compound  case  method  remark  result
sublimation 1/2 Cu2(C9H19N2O)2(s) → CuC9H19N2O(g) (C9H19N2O has SMILES CCOC(=NC(C)C)[N-]C(C)C)  molecular crystal, space group P21/c, 2 formula units per primitive cell  r2SCAN+rVV10//rev-vdW-DF2  the same calculation in rev-vdW-DF2 missed its lab check on differences between like compounds  static sublimation energy (no vibrations) 330.0 kJ/mol; sublimation enthalpy at 298 K 323.2 kJ/mol
solid Ga(C10H18N3)H2 (C10H18N3 has SMILES CN(C)Cc1ccc(CN(C)C)[n-]1)  molecular crystal, space group P21/c, 4 formula units per primitive cell, hypothetical packing copied from the Al analogue  rev-vdW-DF2  this method missed its lab check on differences between like compounds; this functional's sublimation energies depend on the pseudopotentials  static sublimation energy (no vibrations) 95.7 kJ/mol; sublimation enthalpy at 298 K (estimated as the static energy minus 2RT) 90.7 kJ/mol; energy to separate the crystal into unrelaxed molecules 99.2 kJ/mol; energy change of a free molecule on relaxing from its shape in the crystal -3.5 kJ/mol
sublimation 1/2 Al2(C7H10NO)2(Me)4(s) → AlC9H16NO(g) (C7H10NO has SMILES [O-]N=C1CC2CCC1C2)  molecular crystal, space group C2/c, 2 formula units per primitive cell  r2SCAN-D4//rev-vdW-DF2  the same calculation in rev-vdW-DF2 missed its lab check on differences between like compounds  static sublimation energy (no vibrations) 172.3 kJ/mol; sublimation enthalpy at 298 K (estimated as the static energy minus 2RT) 167.3 kJ/mol
sublimation Zn3(C6H12NO)3(Me)3(s) → Zn3(C6H12NO)3(Me)3(g) (C6H12NO has SMILES CC([O-])=NC(C)(C)C)  molecular crystal, space group P-1, 2 formula units per primitive cell  rev-vdW-DF2  this method missed its lab check on differences between like compounds; this functional's sublimation energies depend on the pseudopotentials  static sublimation energy (no vibrations) 155.9 kJ/mol; sublimation enthalpy at 298 K (estimated as the static energy minus 2RT) 150.9 kJ/mol; energy to separate the crystal into unrelaxed molecules 167.1 kJ/mol; energy change of a free molecule on relaxing from its shape in the crystal -11.2 kJ/mol